Calculated properties

With DFT-r2SCAN, we obtain for the (100) orthorhombic Rb₂PdP₂ surface in Cmcm (13.0 Å thick) a CBM depth below vacuum of 1.64 eV.
With DFT-HSE06, we obtain for Sb_Mo (8-fold site) in a sheet of MoSTe (substitution level 1/12) (remark: doubtful) a CBM depth below vacuum of 4.75 eV.
With HSE12s, we obtain for the (100) surface of Ag2GeS2Se in Cmc21 (17.7 Å film) a CBM depth below vacuum of 4.26 eV.
With SCAN+rVV10, we obtain for the (001) surface of Mo2RuTe4 in P-1 (14.1 Å film) a CBM depth below vacuum of 4.71 eV.
With optB86b-vdW, we obtain for the (001) cubic RhBiSe surface in P2₁3 (12.6 Å thick) a CBM depth below vacuum of 4.65 eV.
Calculations on an isolated sheet of Te₂As₂Se with DFT-PBEsol yield a CBM depth below vacuum of 4.15 eV.
Calculations on an isolated sheet of Hf₂Pt₃S₇Se₃ with DFT-PBEsol (remark: doubtful) yield a CBM depth below vacuum of 4.72 eV.
Calculations on the (100) surface of SrTe2 in I4/mcm (6.9 Å film) with mBEEF yield a CBM depth below vacuum of 3.88 eV.
With DFT-r2SCAN, we obtain for the (112̄0) rhombohedral Eu₂PI surface in R3̄m (4.3 Å thick) a CBM depth below vacuum of 2.03 eV.
With HSE12s, we obtain for the (100) tetragonal BaZrN₂ surface in P4/nmm (6.2 Å thick) a CBM depth below vacuum of 1.41 eV.
With DFT (LDA), we obtain for a sheet of Sr2ZnO2I2 in I4/mmm (2 layers) a CBM depth below vacuum of 4.03 eV.
With DFT-r2SCAN, we obtain for the (112̄0) trigonal CsCrVCl₆ surface in P312 (9.3 Å thick) a CBM depth below vacuum of 5.03 eV.
With DFT-HSE06, we obtain for an isolated sheet of monoclinic CdGeBr₄ in C2/m (layer number N = 1) a CBM depth below vacuum of 3.37 eV.
With DFT-r2SCAN, we obtain for the (010) surface of SrTeO4 in P2/c (18.1 Å film) a CBM depth below vacuum of 3.22 eV.
Calculations on the (010) surface of ZnInNO in Pmc21 (11.6 Å film) with r²SCAN+D4 yield a CBM depth below vacuum of 5.17 eV.
With HISS, we obtain for the (112̄0) rhombohedral InBP₂ surface in R3m (3.6 Å thick) (remark: doubtful: this k-mesh is coarse for a metal) a CBM depth below vacuum of 4.08 eV.
Calculations on a thin (100)-oriented layer of CsBi₂F₇ (slab thickness of about 7 Å, surface indexed in the ordered cell) with DFT-r2SCAN yield a CBM depth below vacuum of 2.46 eV.
With vdW-DF2, we obtain for the (112̄0) trigonal In₄P₂AsSb surface in P3m1 (8.6 Å thick) a CBM depth below vacuum of 4.41 eV.
With DFT-r2SCAN, we obtain for the (001) orthorhombic LuAlO₃ surface in Pnma (5.1 Å thick) a CBM depth below vacuum of 2.03 eV.
Calculations on a sheet of HfZrSe3Te in C2/m (3 layers) with r²SCAN+D3(BJ) (remark: doubtful: the cells may differ in a second way, such as a distortion that only some of them made, so their differences needn't come from the stated change) yield a CBM depth below vacuum of 5.17 eV.
With r²SCAN+rVV10, we obtain for an isolated sheet of monoclinic SnGeO₃ in P2₁/c (2 monolayers) a CBM depth below vacuum of 3.64 eV.
With HISS, we obtain for the (110) tetragonal Pb₄CdS₅ surface in I4 (6.5 Å thick) a CBM depth below vacuum of 2.64 eV.
With DFT-r2SCAN, we obtain for a thin (010)-oriented layer of CaPb₂Te₃ (around 10 angstroms thick, outermost calcium swapped out for strontium) a CBM depth below vacuum of 3.19 eV.
With DFT-PBEsol, we obtain for a thin (010)-oriented layer of SrNiF₄ (slab thickness of about 7 Å, surface indexed in the ordered cell) (remark: not the ground state) a CBM depth below vacuum of 4.75 eV.
With DFT-HSE06, we obtain for the (001) scheelite LiYF₄ surface (13.3 Å thick) a CBM depth below vacuum of 1.30 eV.
Calculations on the (100) tetragonal MgTl₂SiSe₄ surface in I4̄2m (7.9 Å thick) with AM05 yield a CBM depth below vacuum of 4.75 eV.
Calculations on the (100) tetragonal CdZn₂SSe₂ surface in I4̄m2 (10.0 Å thick) with HISS yield a CBM depth below vacuum of 3.64 eV.
Calculations on the (112̄0) alpha-NaCoO₂ surface (7.2 Å thick) with DFT-r2SCAN (remark: doubtful: the run may have ended in a false, metastable or unconverged electronic or spin state) yield a CBM depth below vacuum of 4.29 eV.
Calculations on a thin (112̄0)-oriented layer of MgTi₃O₆ (approximately 8 Å thick, indexed in the ordered unit cell, with N on the outermost O sites) with HISS yield a CBM depth below vacuum of 4.70 eV.
Calculations on the (010) surface of Mg3Zn3S5Se in Cm (11.8 Å film) with DFT-HSE06 yield a CBM depth below vacuum of 3.04 eV.
With DFT-HSE06, we obtain for the (110) orthorhombic In₂AlP₃ surface in Cmc2₁ (11.9 Å thick) a CBM depth below vacuum of 3.49 eV.
Calculations on the (001) LiVSi₂O₆ clinopyroxene surface in C2/c (9.9 Å thick) with DFT-r2SCAN yield a CBM depth below vacuum of 5.09 eV.